Computed values

Task: estimate the rMGGAC result for a two-dimensional (2D) nanosheet of Ta₃WSe₈ (No. 8) (1 layer thick).
Answer: work function 5.52 eV